We ran DFT-r2SCAN on InAgZr2 (P4/mmm) and found that its shear modulus is 39.1 GPa, its Young's modulus E is 105 GPa, its Poisson's ratio ν is 0.34, its mass per unit volume is 8.08 g cm⁻³, its bulk modulus B is 106 GPa and its universal anisotropic index is 1.5.
When RhP3 (Im-3) is calculated with DFT-r2SCAN, the shear modulus is 109 GPa, the Young's modulus E is 267 GPa, the Poisson's ratio ν is 0.23, the mass per unit volume is 5.03 g cm⁻³, the bulk modulus B is 162 GPa and the universal anisotropic index is 0.00. Experiment gives it a density of 5.05 g/cm³ (skutterudite, 298 K, X-ray density).
When C3H5N9O3 (P21) is calculated with r2SCAN+rVV10, the shear modulus is 11.3 GPa, the Young's modulus E is 28.8 GPa, the Poisson's ratio ν is 0.27, the mass per unit volume is 1.87 g cm⁻³, the bulk modulus B is 20.3 GPa and the universal anisotropic index is 1.7.
When RbCa(CO3)F (P-62m) is calculated with DFT-r2SCAN, the shear modulus is 25.7 GPa, the Young's modulus E is 66.6 GPa, the Poisson's ratio ν is 0.30, the mass per unit volume is 3.16 g cm⁻³, the bulk modulus B is 55.1 GPa and the universal anisotropic index is 0.85.